- orthorhombic Pca2_1 ZrO2:Al (6.25% of cation sites) with compensating vacancies on 1.56% and additional uncompensated vacancies on 1.56% of the O sites, σ = 0, Zr30Al2O62 SQS (one configuration), lowest path found for P reversal of 32 f.u., no constraint on the path: r2SCAN+rVV10 (remark: the saddle is unconfirmed) volume per cation site (TS) 33.23 Å3, calculated bandgap energy (at the transition state) 1.74 eV
- cubic molybdenum (space group Im-3m), uniaxial tension along [100] superimposed on a constant hydrostatic tensile stress of 2 GPa, other stress components relaxed, stress and strain relative to the hydrostatic state: r2SCAN true stress at 15% tensile strain 30.1 GPa
- aqueous cleavage of the Sn-O bond of Sn(OH)3-OGa(OH)2(H2O) (a cluster model of an oxide of In, Ga, Zn or Sn, such as IGZO or ITO) by HCl, with 3 extra waters treated explicitly, 1 mol L⁻¹ preassembled etchant, metal first coordinates the incoming group: LC-ωPBE-D3(BJ)/SMD//B3LYP-D4 (remark: this method missed its lab check; the change with temperature is unreliable; the metal has fewer neighbors than in many solids, so may react far more easily than its film; the metal may hold too few waters; ωB97M-V's barriers on metals are below measured ones; forms with a further bridge, which can be much lower, were left out) log10 of the reaction rate per bond in 1/s from the Eyring equation at 80 °C with the preassociated etchant complex at 1 M 5.5
- pseudomorphic In0.5Ga0.5As on InP(001), mean line of the regular In atoms inside the InP in a stack: r2SCAN ΔSCF on HSE06 geometries (remark: one small model of the interface; the alloy is an ordered stand-in; includes this model's interface dipole) In 3d XPS chemical shift relative to the free InCl3 molecule (solid referred to the valence band edge of In0.5Ga0.5As, molecule to the vacuum level) -9.12 eV
- unimolecular gas-phase decomposition of Rh(C2H4) to Rh + C2H4: PBE0-D3(BJ)//ωB97X-D3(BJ) (remark: not checked against measurements; a ground state's spin is unsure; an atom's spin-orbit lowering may be too small) BDE(0 K) 1.79 eV
- non-crystalline InGaZnO4 carrying 6.9 OH per nm² of surface, surface O atom (bonded to 2 H and In; donating an H bond to Cl, donating an H bond to O; 0.3 Å above the adsorbate-free surface's top heavy atom) beside intact adsorbed ZrCl4, 0.86 nm⁻² coverage: r2SCAN on r2SCAN+rVV10 geometries (remark: one small patch, and a learned potential made the glass; the surface is metastable, as it has a lower form; a bond of the surface opens) Bader charge on O in the ground state -1.31 e, Q_Bader of O (final state, incl. core-hole charge) -0.84 e
- rearranged form of fluorinated rutile TiO2(110), with terminal F and bridging F, after replacing 0.9 O per nm² by 2 F each, removal of one surface atom as TiF4(g), 1.15 nm² surface cell: r2SCAN+rVV10 (remark: not checked against measurements; an upper bound; sensitive to the slab's thickness) removal energy at the easiest site found, with any ligands taken from the surface 2.94 eV
- hexagonal silicon carbide (space group P63mc), one Pb atom replacing one Si atom at the (3,1)-type single Shockley SF on (0001), 4H polytype, Zhdanov notation read towards the Si face, charge state 0: r2SCAN (VASP) (remark: not checked against measurements) segregation energy at the site closest to the fault plane (relative to the bulk hexagonal site, negative if bound) 0.056 eV, segregation energy E_seg for the most favorable site near the fault (referenced to the hexagonal site in the bulk, negative values indicate attraction) 0.001 eV
- OH-terminated α-cristobalite SiO2(101) bearing 4.9 single Si–OH groups per square nanometer, surface O atom (bonded to Si, and to Hf of the adsorbate; 0.3 Å below the adsorbate-free surface's top heavy atom) beside the adsorbed product of the step O-HfCl3* + H2O → O-HfCl2(OH)* + HCl (earlier: HfCl4 binds at O-H and loses Cl as HCl), 0.61 nm⁻² coverage: PBEsol ΔSCF on r2SCAN+rVV10 geometries (remark: its lab check passed, but had no case like this; the product may have lower forms) E_B(O 1s) (adsorbate-free surface E_vac = 0, calibrated to one experimental line) 537.45 eV, O 1s core-level shift with respect to the substrate line -0.50 eV
- amorphous In-Ga-Zn oxide (In:Ga:Zn = 3:1:2), O atom (bonded to 2 Ga and 1 Zn; 3.28 Å from the defect) at an O vacancy holding one H (charge +1; as H on metal; the missing O was bonded to 2 In and 1 Ga; nearest metals In at 2.0 Å, In at 2.4 Å, Ga at 2.4 Å, Ga at 3.2 Å and Zn at 3.5 Å): r2SCAN (remark: not checked against measurements; a learned potential made the glass; without the cell's charged background, about 0.2 eV higher per unit of positive charge; with the core hole its sign may differ) ΔE_B(O 1s, initial state) with respect to the pristine-film O average 0.35 eV, initial-state ΔBE(O 1s) vs. the same atom without the defect 0.24 eV
- the aqueous cleavage of the Ge-Ge bond of Ge(GeH3)(SiH3)(OH)-GeH3 (a cluster model of SiGe) by HF2⁻, 3 further explicit waters, etchant at 1 mol/L, direct path with no adduct: ωB97M-V/SMD//B3LYP-D4 (remark: this method missed its lab check; no saddle was found, so a constrained structure stands in for it) electronic energy of the first transition state relative to the separated reactants (Ge-F forms and Ge-Ge breaks) 58.4 kJ/mol
- surface-hydroxylated m-HfO2(-111) (2.3 OH_t and 2.3 OH_br per nm²), C atom (in C9H17HfN2O3; bonded to H, 2 C and Hf; C-C 1.38 to 1.42 Å, C-Hf 2.52 Å) of the adsorbed product of the step O-Hf(C5H5)(NMe2)2* + O3 → O-Hf(NMe2)2(C5H5O3)* (earlier: HfCp(NMe2)3 binds at O-H and loses NMe2 as HNMe2), 0.76 nm⁻² coverage: PBEsol ΔSCF on r2SCAN+rVV10 geometries (remark: its lab check passed, but had no case like this; the product may have lower forms) E_B(C 1s) (adsorbate-free surface E_vac = 0, calibrated to one experimental line) 289.98 eV